First-principles data

When the gas-phase reaction WF6 + Si(OCH3)(OSiH3)3 → W(OSi(OSiH3)3)F5 + CH3F (second reactant: a molecular model of a methoxy group; surface modeled: silica) is calculated with ωB97X-D3(BJ), the S(TS) − S(separated reactants) at 298 K and 1 bar on the singlet spin surface is -200.0 J/(mol K) and the zero-point energy correction to the activation enthalpy from separated reactants (singlet pathway) is 0.9 kJ/mol.
We ran ωB97X-D3(BJ) on the gas-phase reaction MoH2Cp2 + B(OH)(OSiH3)2 → MoH(OB(OSiH3)2)Cp2 + H2 (second reactant: a molecular model of boron's hydroxyl; surface modeled: silica) and found that its S(TS) − S(separated reactants) at 298 K and 1 bar on the singlet spin surface is -172.0 J/(mol K) and its zero-point energy correction to the activation enthalpy from separated reactants (singlet pathway) is -10.0 kJ/mol.
When the gas-phase reaction Hf(MeCp)2(CH3)2 + HOSiH2OSiH2OH → Hf(OSiH2OSiH2OH)(MeCp)2(CH3) + CH4 (second reactant: a molecular model of a pair of neighbouring silanols; surface modeled: silica) is calculated with ωB97X-D3(BJ), the S(TS) − S(separated reactants) at 298 K and 1 bar on the singlet spin surface is -223.4 J/(mol K) and the zero-point energy correction to the activation enthalpy from separated reactants (singlet pathway) is 4.7 kJ/mol.
When the gas-phase abstraction Ir(MeCp)(chd) + CH3 → Ir(cyclo[CH2CHCHCHCHCH])(MeCp) + CH4 (chd: 1,3-cyclohexadiene) is calculated with ωB97X-D3(BJ), the ΔS‡(298 K, 1 bar) relative to separated reactants on the doublet surface is -141.2 J/(mol K) and the vibrational zero-point component of Δ‡H on the doublet PES referenced to the separated reactants is -3.5 kJ/mol.
We ran ωB97X-D3(BJ) on the protolytic cleavage of a ligand from MoCl4 by (CH3)2NNH2 yielding Mo(CH3N(CH3)NH)Cl3 and HCl in the gas phase and found that its ΔS‡ for the triplet channel referenced to the isolated reactants (T = 298 K, p = 1 bar) is -183.1 J/(mol K) and its ΔE_ZPE (triplet TS minus separated reactants) is -4.9 kJ/mol.
We ran ωB97X-D3(BJ) on the gas-phase abstraction WH2Cp2 + Cl → WHCp2 + HCl and found that its ΔS‡(298 K, 1 bar) relative to separated reactants on the doublet surface is -108.6 J/(mol K) and its vibrational zero-point component of Δ‡H on the doublet PES referenced to the separated reactants is -6.5 kJ/mol.
When the gas-phase abstraction Ni(EtCp)2 + H → Ni(cyclo[C(CHCH3)CHCHCHCH])(EtCp) + H2 is calculated with ωB97X-D3(BJ), the ΔS‡(298 K, 1 bar) relative to separated reactants on the doublet surface is -109.4 J/(mol K) and the vibrational zero-point component of Δ‡H on the doublet PES referenced to the separated reactants is 3.8 kJ/mol.
We ran ωB97X-D3(BJ) on the gas-phase reaction Hf(CH3)2Cp2 + cyclo[NHSiH2NHSiH2] → Hf(NHSiH2NHSiH2CH3)(CH3)Cp2 (second reactant: a molecular model of a silazane ring of two Si; surface modeled: silicon nitride) (remark: a structure keeps a stray imaginary mode) and found that its S(TS) − S(separated reactants) at 298 K and 1 bar on the singlet spin surface is -219.3 J/(mol K) and its zero-point energy correction to the activation enthalpy from separated reactants (singlet pathway) is 17.1 kJ/mol.
We ran ωB97X-D3(BJ) on the gas-phase addition Nb((CH3)3CN)(N(CH3)2)3 + HCl → Nb((CH3)3CNH)(N(CH3)2)3Cl and found that its S(TS) − S(separated reactants) at 298 K and 1 bar on the singlet spin surface is -141.4 J/(mol K) and its zero-point energy correction to the activation enthalpy from separated reactants (singlet pathway) is 0.2 kJ/mol.
We ran ωB97X-D3(BJ) on the gas-phase reaction Si(OCH3)3(CH2CH2CH3) + Si(OH)(CH3)(OSiH3)2 → Si(CH3)(OSiH3)2(OSi(OCH3)2(CH2CH2CH3)) + CH3OH (second reactant: a molecular model of a silanol beside a methyl; surface modeled: a low-k organosilicate) and found that its S(TS) − S(separated reactants) at 298 K and 1 bar on the singlet spin surface is -256.1 J/(mol K) and its zero-point energy correction to the activation enthalpy from separated reactants (singlet pathway) is 2.9 kJ/mol.
We ran ωB97X-D3(BJ) on the vapor-phase conversion of Si(CH3)3(N(CH3)2) to SiCl(CH3)2(N(CH3)2) through ligand exchange with SiH2Cl2 (coproduct SiH2ClCH3) and found that its S(TS) − S(separated reactants) at 298 K and 1 bar on the singlet spin surface is -191.1 J/(mol K) and its zero-point energy correction to the activation enthalpy from separated reactants (singlet pathway) is 9.1 kJ/mol.
We ran ωB97X-D3(BJ) on the gas-phase abstraction Cu(iPr-amd) + CH3 → Cu(CH3CH(CH2)NC(CH3)NCH(CH3)CH3) + CH4 (iPr-amd: N,N'-diisopropylacetamidinate) and found that its ΔS‡(298 K, 1 bar) relative to separated reactants on the doublet surface is -161.1 J/(mol K) and its vibrational zero-point component of Δ‡H on the doublet PES referenced to the separated reactants is -3.2 kJ/mol.
When the gas-phase protolysis Si(CH3)3(N(CH3)2) + CH3OH → Si(CH3)2(N(CH3)2)(OCH3) + CH4 is calculated with ωB97X-D3(BJ), the S(TS) − S(separated reactants) at 298 K and 1 bar on the singlet spin surface is -181.1 J/(mol K) and the zero-point energy correction to the activation enthalpy from separated reactants (singlet pathway) is -2.0 kJ/mol.
When the gas-phase oxidative addition Ru(cod)(CO)2 + NH3 → RuH(NH2)(cod)(CO)2 (cod: 1,5-cyclooctadiene) is calculated with ωB97X-D3(BJ), the S(TS) − S(separated reactants) at 298 K and 1 bar on the singlet spin surface is -161.6 J/(mol K) and the zero-point energy correction to the activation enthalpy from separated reactants (singlet pathway) is -2.2 kJ/mol.
When the gas-phase protolysis MoO2Cl2 + (CH3)2NNH2 → MoO2(CH3N(CH3)NH)Cl + HCl is calculated with ωB97X-D3(BJ), the S(TS) − S(separated reactants) at 298 K and 1 bar on the singlet spin surface is -187.6 J/(mol K) and the zero-point energy correction to the activation enthalpy from separated reactants (singlet pathway) is -6.7 kJ/mol.
We ran ωB97X-D3(BJ) on the gas-phase oxidative addition Co(CO)3 + Si2H6 → Co(SiH3)2(CO)3 and found that its ΔS‡(298 K, 1 bar) relative to separated reactants on the doublet surface is -160.7 J/(mol K) and its vibrational zero-point component of Δ‡H on the doublet PES referenced to the separated reactants is 4.5 kJ/mol.
We ran ωB97X-D3(BJ) on the abstraction reaction MoO2Cl2 + SiCl3 → MoO2Cl + SiCl4 in the gas phase and found that its ΔS‡(298 K, 1 bar) relative to separated reactants on the doublet surface is -181.0 J/(mol K) and its vibrational zero-point component of Δ‡H on the doublet PES referenced to the separated reactants is 2.4 kJ/mol.
When the gas-phase reaction SiCl(CH3)3 + SiF(OSiH3)3 → SiF(CH3)3 + SiCl(OSiH3)3 (second reactant: a molecular model of a fluoride; surface modeled: silica) is calculated with ωB97X-D3(BJ), the S(TS) − S(separated reactants) at 298 K and 1 bar on the singlet spin surface is -197.9 J/(mol K) and the zero-point energy correction to the activation enthalpy from separated reactants (singlet pathway) is 5.6 kJ/mol.
We ran ωB97X-D3(BJ) (ωB97X-V for some structures) on the gas-phase reaction MoOCl4 + Si(OH)2(OSiH3)2 → Mo(OSi(OH)(OSiH3)2)(OH)Cl4 (second reactant: a molecular model of a geminal silanol; surface modeled: silica) and found that its S(TS) − S(separated reactants) at 298 K and 1 bar on the singlet spin surface is -195.7 J/(mol K) and its zero-point energy correction to the activation enthalpy from separated reactants (singlet pathway) is -6.3 kJ/mol.
When the reaction Ni(CH2CHCH2)2(g) + Si2H6(g) → Ni(CH2CHCH2)(SiH3)(g) + SiH3CH2CHCH2(g) is calculated with ωB97X-D3(BJ), the S(TS) − S(separated reactants) at 298 K and 1 bar on the singlet spin surface is -176.3 J/(mol K) and the zero-point energy correction to the activation enthalpy from separated reactants (singlet pathway) is 12.8 kJ/mol.
We ran ωB97X-D3(BJ) (ωB97X-V for some structures) on the gas-phase oxidative addition Ru(PhEt) + HI → RuH(PhEt)I (PhEt: ethylbenzene) and found that its ΔS‡ for the triplet channel referenced to the isolated reactants (T = 298 K, p = 1 bar) is -116.4 J/(mol K) and its ΔE_ZPE (triplet TS minus separated reactants) is 2.1 kJ/mol.
We ran ωB97X-D3(BJ) on the gas-phase reaction NH3 + cyclo[OSiH2OSiH2OSiH2OSiH2] → NH2SiH2OSiH2OSiH2OSiH2OH (second reactant: a molecular model of a siloxane ring of four Si; surface modeled: silica) and found that its S(TS) − S(separated reactants) at 298 K and 1 bar on the singlet spin surface is -161.6 J/(mol K) and its zero-point energy correction to the activation enthalpy from separated reactants (singlet pathway) is 7.6 kJ/mol.
When the gas-phase reaction MoO2Br2 + cyclo[NHSiH2NHSiH2] → MoO2(cyclo[NSiH2NHSiH2])Br + HBr (second reactant: a molecular model of a silazane ring of two Si; surface modeled: silicon nitride) is calculated with ωB97X-D3(BJ) (remark: a structure keeps a stray imaginary mode), the S(TS) − S(separated reactants) at 298 K and 1 bar on the singlet spin surface is -165.5 J/(mol K) and the zero-point energy correction to the activation enthalpy from separated reactants (singlet pathway) is -11.0 kJ/mol.
When the gas-phase abstraction Co(tmeda)Cl2 + CH3 → Co(tmeda)Cl + CH3Cl (tmeda: tetramethylethylenediamine) is calculated with ωB97X-D3(BJ), the ΔS‡ for the triplet channel referenced to the isolated reactants (T = 298 K, p = 1 bar) is -159.8 J/(mol K) and the ΔE_ZPE (triplet TS minus separated reactants) is 14.1 kJ/mol.